Computed values

Calculations on the molybdenum tungsten oxide MoWO$_6$ in P1 with PBEsol (remark: doubtful) yield an average nearest-neighbor distance around W (CN = 3) of 1.799 Å.